Simulation summary

[r²SCAN+rVV10] NpI4O12 (#86) (remark: elastically unstable): elastic constant (C11) = 43.3 GPa, elastic constant (C12) = 28.7 GPa, elastic constant (C13) = 20.5 GPa, elastic constant (C33) = 132 GPa, elastic constant (C44) = -1.4 GPa, elastic constant (C66) = 18.1 GPa